Calculated properties

Formula & Symmetry & Functional & Computed absolute deviation of the optical gap from 3.1 eV [eV] \\
\hline
tetragonal RbZn$_{2}$PS & I4mm & derived from G0W0 with the Bethe-Salpeter equation (from r²SCAN) & 0.21 \\
orthorhombic indium(I) chloride & Cmcm & derived from G0W0 with the Wannier-Mott model (from r²SCAN) & 1.04 \\
rhombohedral Cs$_{2}$KBP$_{2}$ & R$\bar{3}$m & derived from G0W0 with the Bethe-Salpeter equation (from r²SCAN) & 0.58 \\